Computed values

Crystal  System  Functional  Remark  Result
hydroxylated monoclinic ZrO2(-111), with 4.5 bridging OH per nm²  reaction Ru(dmbd)(CO)3 → Ru(dmbd)(CO)2* + CO (Ru(dmbd)(CO)3 = tricarbonyl(2,3-dimethylbutadiene)ruthenium), 1.33 nm² cell  r²SCAN+rVV10  -  bond distance of the new Ru-O bond in the final state 2.22 Å
amorphous Al2O3 with 7.2 OH/nm²  reaction Ru(cymene)(chd) → Ru(cymene)* + chd (Ru(cymene)(chd) = (1,3-cyclohexadiene)(p-cymene)ruthenium), surface cell area 1.11 nm²  r²SCAN+rVV10  one patch of a glass that a learned potential made; other bonds change too; the slab has a lower form  bond distance of the new Ru-O bond in the final state 2.07 Å
non-crystalline SiO2 with an areal fluorine density of 4.1 atoms nm⁻²  reaction RuO4 → RuO4* (with its Ru=O added across a bond of the surface's Si, which opens), surface cell area 1.45 nm²  r²SCAN+rVV10  one patch of a glass that a learned potential made; the product is barely a minimum; the slab has a lower form  bond distance of the new Ru-O bond in the final state 1.99 Å; bond distance of the new O-Si bond in the final state 1.65 Å
Cu native-oxide surrogate, Cu2O(100) with 5.6 bridging OH per square nanometer  reaction O-H* + RuCp2 → O-Ru(C5H5)* + CpH (RuCp2 = bis(cyclopentadienyl)ruthenium), surface cell area 1.43 nm²  r²SCAN+rVV10  -  bond distance of the new Ru-O bond in the final state 1.96 Å
amorphous TiO2 with 4.1 OH/nm²  reaction Ru(dmbd)(CO)3 → Ru(dmbd)(CO)2* + CO (Ru(dmbd)(CO)3 = tricarbonyl(2,3-dimethylbutadiene)ruthenium), surface cell area 1.46 nm²  r²SCAN+rVV10  one patch of a glass that a learned potential made  bond distance of the new Ru-O bond in the final state 2.22 Å